Simulation summary

| formula | space group | functional | bulk modulus [GPa] |
|---|---|---|---|
| HfZrS₃O | Amm2 | SevenNet-0 (machine-learned potential) | 96 |
| ordered Mg₀.₄Zn₀.₆O | R3m | MACE-MPA-0 (machine-learned potential) | 124 |